Calculated properties

Crystal  Space group  Case  Functional  Remark  Result  experimental value
LiAlC  F-43m  -  RPA on RPBE's orbitals, for r2SCAN+rVV10's lowest face  -  surface energy by the RPA 1.67 J/m²  -
B14As3P11  P-4m2  (001) surface  r2SCAN+rVV10  may be polar  surface energy 2.09 J/m²  -
(111) NiPt$_6$Al surface  Fm-3m  -  r²SCAN  -  adsorption energy of whole H2O in r2SCAN -0.51 eV  -
(11-20) wurtzite beryllium telluride surface  -  -  r²SCAN  -  ionization energy 5.51 eV  -
Ni2Ga2Ge  P3m1  (01-11) surface, no spin  r²SCAN  -  surface energy 1.12 J/m²  -
corundum-type vanadium sesquioxide  R-3c  -  r²SCAN  the magnetic order is undecided  largest atomic moment 1.37 μB; magnetisation 0.00 T  ordered moment = 1.2 μB (for V)
TiPd5In4  Cmmm  -  r²SCAN  -  shear modulus 29 GPa; Young's modulus 82 GPa  -
SnTa2SeS4  P21/c  -  r2SCAN+rVV10  -  volume 21.6 Å³ per atom  -